Computed values

Calculations on rhombohedral MoPt3 (R-3m) with PBEsol+DMFT yield a largest long-lived d-shell local moment in the paramagnetic state of 0.112 μB, a largest instantaneous d-shell magnetic moment of 1.771 μB and a quasiparticle mass renormalisation of 1.054.